{"formula": "gas-phase conversion of SiBr2(OCH3)2 to SiBr(OCH3)3 via protonolysis by CH3OH with release of HBr", "xc": "ωB97M-V//ωB97X-D3(BJ)", "reaction enthalpy ΔHr (298 K) [kJ/mol]": -30.9, "ΔGr at 1 bar and 100 °C [kJ/mol]": -24.5, "ΔGr at 1 bar and 200 °C [kJ/mol]": -22.4, "ΔGr at 1 bar and 300 °C [kJ/mol]": -20.3, "ΔGr at 1 bar and 400 °C [kJ/mol]": -18.2}
{"formula": "perovskite SrZrO3 with 1 Sc for Zr and 1 Nb for Zr in 8 formula units", "case": "lowest arrangement found, stress-free, space group P-1", "xc": "DD-PBE0 on r2SCAN+rVV10 geometries", "remark": "not checked against measurements", "calculated energy band gap [eV]": 4.92}
{"formula": "gas-phase protolysis Ru(Me-amd)2(CO)2 + N2H4 → Ru(Me-amd)(NH2NH)(CO)2 + HMe-amd", "case": "HMe-amd: N,N'-dimethylacetamidine, Me-amd: N,N'-dimethylacetamidinate", "xc": "PW6B95-D3(BJ)//ωB97X-D3(BJ)", "remark": "the same calculation in ωB97M-V missed its lab check on transition metals' reaction enthalpies", "reaction enthalpy ΔHr (298 K) [kJ/mol]": 53.0}
{"formula": "amorphous indium gallium oxide with an atomic In:Ga ratio of 1:5", "case": "O atom (bonded to 3 Ga; 3.92 Å from the defect) at interstitial H (charge +1; as a hydroxyl; nearest metals Ga at 2.4 Å, Ga at 2.5 Å, Ga at 2.6 Å, Ga at 2.8 Å and Ga at 3.1 Å)", "xc": "HSE06 on r2SCAN geometries", "remark": "such values missed their lab check; a learned potential made the glass; includes a lasting rearrangement of the glass", "¹⁷O quadrupolar coupling constant C_Q [MHz]": 5.93}
{"formula": "uncovered (110) face of tantalum", "case": "surface Ta atom (bonded to 14 Ta, and to N of the adsorbate; 2.2 Å below the adsorbate-free surface's top heavy atom) beside reacted NF3 (split into N (on Ta) and 3 × F (on Ta)), coverage 0.81 per nm²", "xc": "r2SCAN ΔSCF on r2SCAN+rVV10 geometries", "remark": "its lab check passed, but had no case like this; other products may be lower", "binding energy of the Ta 4f7/2 photoemission line (zero at the Fermi level, calibrated using one measured line) [eV]": 22.04, "EB(Ta 4f7/2) − EB(substrate Ta 4f7/2) [eV]": 0.48, "initial-state contribution to the Ta 4f7/2 core-level shift relative to the substrate peak [eV]": 0.48, "Ta 4f7/2 core-level shift from the substrate line (final-state part only) [eV]": 0.00}
{"formula": "AlN(10-10) (clean surface)", "case": "surface Al atom (bonded to 3 N, and to C of the adsorbate; 0.2 Å above the adsorbate-free surface's top heavy atom) beside reacted hexafluorobutadiene (split into 3 × F (on Al) and C4F3 (on Al and N)), coverage 1.08 per nm²", "xc": "HSE06 ΔSCF on r2SCAN+rVV10 geometries", "remark": "its lab check passed, but had no case like this; its calibration, in a metal, may not carry over; other products may be lower", "Al 2p3/2 BE (vs. E_vac of the adsorbate-free surface, one-point calibration to experiment) [eV]": 77.82}
{"formula": "Al2O3/GaN(0001) stack", "case": "Al atom (bonded to 4 O at 1.74 to 1.80 Å; 2.5 Å from the defect's centre; 1.6 Å into the amorphous Al2O3 from the interface at the N face (000-1) of GaN) at an N vacancy (charge +3; 0.9 Å into the GaN from the interface at the N face (000-1) of GaN) in a stack", "xc": "PBEsol ΔSCF on HSE06 geometries", "remark": "atoms' shifts narrowly missed their lab check; one small model of the interface; the glass has partly ordered; the frozen core made Al's shifts 12% off in test molecules", "Al 2p binding energy shift relative to the average inside the defect-free amorphous Al2O3 [eV]": 1.41, "Al 2p initial-state shift with respect to the average binding energy in the interior of the amorphous Al2O3 without the defect [eV]": 1.45, "final-state term in ΔEB(Al 2p), taking the interior mean of the defect-free amorphous Al2O3 as zero [eV]": -0.04}
{"formula": "amorphous multicomponent oxide with In, Ga and Zn cations in a mole ratio of 4:1:1", "case": "O atom (bonded to 2 In and 1 Ga; 3.11 Å from the defect) (the lower in coupling of 2 such) at an O vacancy (charge +2; the missing O was bonded to 3 In; nearest metals In at 2.3 Å, In at 2.5 Å, In at 2.8 Å, In at 3.0 Å and In at 3.1 Å)", "xc": "r2SCAN", "remark": "such values missed their lab check; a learned potential made the glass", "¹⁷O quadrupolar coupling constant C_Q [MHz]": 4.90, "EFG tensor asymmetry": 0.81}
{"formula": "N2 adsorbed on (0001)-oriented ruthenium after prior adsorption of 1.9 C₅H₅ groups per nm²", "case": "1.59 nm² cell", "xc": "r2SCAN+rVV10//rev-vdW-DF2", "remark": "the same calculation in rev-vdW-DF2 missed its lab check on clean surfaces; the clean surface's cell may differ in width", "E_ads − E_ads(clean surface), positive if weaker [eV]": -0.14}
{"formula": "amorphous indium zinc oxide with an atomic In:Zn ratio of 1:3", "case": "Zn atom (bonded to 5 O; to 4 O without the defect; 2.73 Å from the defect) at an O vacancy (charge +2; the missing O was bonded to 1 In and 3 Zn; nearest metals Zn at 2.3 Å, In at 2.3 Å, Zn at 2.6 Å, Zn at 2.7 Å and Zn at 2.7 Å)", "xc": "LAK on r2SCAN geometries", "remark": "such values missed their lab check; a learned potential made the glass", "⁶⁷Zn quadrupole coupling C_Q (eQV_zz/h) [MHz]": 26.0}
{"formula": "uncovered (110) surface of SnO2 with the rutile structure", "case": "ordered monolayer of the phosphonic acid C8H19O3P (R-PO(OH)2 → RPO3H* + H*, R = octyl, H* on a surface anion), 2.33 molecules per nm², 1 per cell", "xc": "optB88-vdW on rev-vdW-DF2 geometries", "remark": "this kind of calculation missed its lab check; sensitive to the slab's thickness; such changes were mostly too negative; protons moved, so the layer isn't quite the equation's product", "WF shift vs. uncoated substrate (flat-band vacuum-level step) [eV]": -1.25}
{"formula": "amorphous gallium zinc oxide with an atomic Ga:Zn ratio of 1:1", "case": "O atom (bonded to 1 Ga and 2 Zn; 3.00 Å from the defect) at an O vacancy holding two H (charge 0; as two H on metals; the missing O was bonded to 2 Ga and 1 Zn; nearest metals Ga at 1.8 Å, Zn at 2.0 Å, Zn at 3.0 Å, Zn at 3.1 Å and Ga at 3.2 Å)", "xc": "r2SCAN", "remark": "not checked against measurements; a learned potential made the glass; includes a lasting rearrangement of the glass; with the core hole its sign may differ", "initial-state O 1s core-level shift (CLS) from the mean O binding energy in the defect-free film [eV]": -0.79, "O 1s binding energy shift without final-state effects, relative to the same atom in the absence of the defect [eV]": -0.04}